[DFT-PBEsol] trigonal ordered Ta0.5Nb0.5S (space group P-31m): bulk modulus B0 = 209 GPa